DFT results

the barium oxide Ba3O (Cmme, #67) was studied in LDA (remark: doubtful: it includes the strain energy of another functional's geometry), where its formation energy from the elements equals -1.34 eV per atom.
Within TPSS, AuCuRb2IBr5 (Fmm2, #42) (remark: doubtful: it includes the strain energy of another functional's geometry) is found to have a formation energy from the elements of -0.90 eV per atom.
the Ta-Mo-Ir compound Ta2MoIr3 (Pmc2_1, #26) was studied in MACE-MPA-0 (machine-learned potential), where its formation energy from the elements equals -0.49 eV per atom.
ScOCl (scandium oxychloride) (Pmmn, #59) was studied in rVV10, where its formation energy from the elements equals -3.17 eV per atom. In the lab, it shows a formation enthalpy of -957.3 kJ/mol (298 K).
the Fe-Al compound Fe3Al4 (C2/m, #12) was studied in PET-OMat-S (machine-learned potential), where its formation energy from the elements equals -0.32 eV per atom.
Within MACE-MPA-0+D3(BJ) (machine-learned potential), BiSb3P4S4 (P1, #1) (remark: doubtful: it relaxed to a cell whose proportions differ from the given one's by over 8%) is found to have a formation energy from the elements of -0.08 eV per atom.
Within r2SCAN+SOC, the Pt-Cu compound PtCu4 (I4/mmm, #139) (remark: doubtful: it includes the strain energy of another functional's geometry) is found to have a formation energy from the elements of -0.06 eV per atom.
the Ni-Al compound NiAl12 (Im-3, #204) was studied in MACE-MPA-0 (machine-learned potential), where its formation energy from the elements equals -0.06 eV per atom.
Within PET-MAD-S 1.6 (machine-learned potential), CdCu2GeSTe3 (Cm, #8) is found to have a formation energy from the elements of -0.30 eV per atom.
Ir4AgRh2 (Amm2) was studied in PET-OMat-S (machine-learned potential), where its formation energy from the elements equals 0.17 eV per atom.
Os2PbSnBa2O12 (C2, #5) was studied in PBEsol, where its formation energy from the elements equals -1.63 eV per atom.
Within r2SCAN+SOC, the La-Pd-Ag-Sn compound LaPdAgSn2 (P4/nmm, #129) (remark: doubtful: it includes the strain energy of another functional's geometry) is found to have a formation energy from the elements of -0.70 eV per atom.
Within r2SCAN+SOC, the Ba-Ag compound Ba2Ag (P-3m1, #164) is found to have a formation energy from the elements of -0.12 eV per atom.
Within PBEsol, the Hf-Sc-Ru-In compound HfSc5Ru8In2 (P2/m, #10) is found to have a formation energy from the elements of -0.43 eV per atom.
Within r2SCAN+SOC, the Mg-Pd-Ga-Al compound Mg4Pd2GaAl (P-6m2, #187) (remark: doubtful: it includes the strain energy of another functional's geometry) is found to have a formation energy from the elements of -0.50 eV per atom.
Within rVV10, a free-standing 2D crystal of Mo3Nb2S7Se3 (Cm, #8) (1 layer) is found to have a formation energy from the elements of -0.84 eV per atom.
the zirconium indium nitride Zr6In2N (Fm-3m, #225) was studied in r²SCAN, where its formation energy from the elements equals -0.65 eV per atom.
Within PET-MAD-S 1.6 (machine-learned potential), the Ta-W compound TaW (R3, #146) is found to have a formation energy from the elements of 0.03 eV per atom.
Within HSE06, Hf2Mo2C3 (C2/m) (remark: doubtful: it includes the strain energy of another functional's geometry) is found to have a formation energy from the elements of -0.64 eV per atom.
Within HSE06, the Ca-La-Y compound CaLa4Y (P4/mmm, #123) (remark: doubtful: it includes the strain energy of another functional's geometry) is found to have a formation energy from the elements of 0.03 eV per atom.
Within MS-B86bl, Zr6B3N2 (C2/m, #12) (remark: doubtful: it includes the strain energy of another functional's geometry) is found to have a formation energy from the elements of -0.94 eV per atom.
Within SevenNet-0 (machine-learned potential), the Mn-Ni-Al compound Mn2NiAl3 (P4/mmm, #123) is found to have a formation energy from the elements of -0.42 eV per atom.
Ga4TeSe2S (Pm, #6) was studied in HSE06+D3(BJ) (remark: doubtful: it includes the strain energy of another functional's geometry), where its formation energy from the elements equals -0.61 eV per atom.
Within PBEsol, Ca2Hg2Zn3S7 (Cm) is found to have a formation energy from the elements of -0.90 eV per atom.